Task: estimate the r2SCAN on HSE06 geometries result for indium-site osmium in bixbyite In₂O₃ (space group Ia-3, no. 206) (charge +1, spin 1, on the In site with 6 O at a mean 2.18 Å, about Ci symmetry, nucleus: In with 6 O at 2.12 to 2.29 Å, 3.36 Å from the atom with the most spin, mean of 2 alike).
Answer: indium-115 quadrupole coupling constant eQV_zz/h 156 MHz and Voronoi spin population of the atom 0.013 electrons